| Compound | Symmetry | System | Method | Remark | Result |
|---|---|---|---|---|---|
| Si2N2O | Cmc21 | Bi on Si's site, net spin 0 μB at charge +1 and 1 μB at charge 0 | DD-r2SCAN | such barriers missed their lab check, and real ones can be far lower | hole capture barrier E_b (classical, CCD, initial charge state q = 0) 0.52 eV; hole capture barrier from Marcus theory (initial charge state 0) 0.37 eV |
| A-type La2O3 | - | Ge-Al pair (Ge_La–Al_La), charge 0, spin 1/2, about C1 symmetry, nucleus: Al with 4 O at 1.77 to 1.86 Å, part of the defect, 3.21 Å from the atom with the most spin | HSE06 hybrid DFT | this charge is never the stable one | quadrupole coupling constant C_Q(²⁷Al) 11.1 MHz; quadrupole asymmetry parameter 0.42; local spin population from Voronoi analysis 0.005 electrons; local s-channel spin population (PAW-sphere projection) 0.001 electrons; spin-up minus spin-down p occupation in the atom's PAW sphere 0.003 electrons; d-projected spin magnetization within the atom's PAW sphere 0.001 electrons |
| cubic GaP | - | H-Mg pair (H_i–Mg_Ga), charge -1, spin 1/2, about Cs symmetry, nucleus: P with 4 Ga at 2.35 to 2.37 Å, 2.37 Å from the atom with the most spin | r2SCAN on HSE06 geometries | this charge is never the stable one | local spin population from Voronoi analysis 0.066 electrons |
| interstitial O atom in the vicinity of the a-Al2O3/a-InGaZnO4 interface | - | 5.0 Å deep in the amorphous Al2O3 measured from interface #2, number of bonds: 1 to O for charge +2 e, 3 to Al for charge -2 e | HISS | one site in one model; shallow levels aren't counted; its depth differs with its charge | preferred charge state for a Fermi level at the valence band top of amorphous InGaZnO4 2 e; stable charge state at the CBM of amorphous InGaZnO4 -2 e |
| ZnTe | F-43m, no. 216 | H at an interstitial site, charge +1, C3v symmetry, atom: the defect's H, with 1 Te and 1 Zn as neighbours | r2SCAN meta-GGA | - | highest single-atom vibrational wavenumber with all other atoms frozen 1934 cm^-1; Einstein wavenumber along the intermediate principal axis (all other atoms fixed) 314 cm^-1; single-atom vibrational frequency in the softest direction with all other atoms frozen 310 cm^-1 |
| non-crystalline In–Ga–Zn oxide with [In]:[Ga]:[Zn] = 4:2:3 | - | In atom (neighbours O at 2.08, 2.08, 2.10, 2.18 and 2.26 Å; nearest metal Ga at 3.13 Å; 5.1 Å from the defect) at an O vacancy holding one H (charge 0; as H on metal; the missing O was bonded to 3 In and 1 Zn; nearest metals In at 1.9 Å, In at 2.4 Å, Zn at 2.5 Å, In at 2.6 Å and Zn at 3.6 Å) | LAK on r2SCAN geometries | not checked against measurements; a learned potential made the glass; it may ionize in a larger cell; the isotropic part lacks core polarization; this form is never the stable one in HSE06 | ¹¹⁵In isotropic hyperfine coupling constant 119 MHz; principal value of A(¹¹⁵In) with the smallest magnitude 115 MHz; ¹¹⁵In HFCC (intermediate-magnitude principal component) 116 MHz; ¹¹⁵In hyperfine interaction along the principal axis of strongest coupling 125 MHz |
| a free-standing (001) film of 6 cation layers cut from polar orthorhombic (Pca21) ZrO2 | - | polar axis c, 1×2 cell, with 2 × (OH⁻ added on the positive face and H⁺ added on the negative face), doped with 1 Sn for Zr per 53 Å² cell, dopants in the outermost cation layer at the polarization's positive face | r2SCAN+rVV10 | not checked against measurements; sensitive to the arrangement of H | doping-induced change in the vacuum level difference (positive polar surface minus negative polar surface) 0.01 eV |
| alpha-Al2O3 | - | Ni at an interstitial site, charge -1, spin 1/2, about C1 symmetry, nucleus: Al with 5 O at 1.83 to 2.07 Å and 1 Ni at 2.28 Å, 2.28 Å from the atom with the most spin | HSE06 hybrid DFT | this charge is never the stable one; the isotropic part lacks core polarization | smallest-magnitude principal component of A(²⁷Al) 443 MHz; intermediate-magnitude principal component of A(²⁷Al) 443 MHz; largest-magnitude principal value of the ²⁷Al hyperfine tensor 482 MHz |